{"formula": "monoclinic HfO2", "case": "Fe at the Hf position, charge -2, spin 2, about C1 symmetry, nucleus: O with 3 Hf at 2.09 to 2.15 Å, 2.45 Å from the atom with the most spin", "xc": "r2SCAN on HSE06 geometries", "oxygen-17 quadrupole coupling constant (QCC) [MHz]": 1.35, "∫(ρ↑ − ρ↓) dV over the atom's Voronoi cell [electrons]": 0.027}
{"formula": "alpha-quartz SiO2", "case": "interstitial O, charge -1, spin 1/2, about C1 symmetry, nucleus: O with 2 Si at 1.70 to 1.82 Å, part of the defect and with the most spin", "xc": "DD-PBE0 on HSE06 geometries", "remark": "the sign means little, as η is near 1", "oxygen-17 quadrupole coupling constant (QCC) [MHz]": -8.21}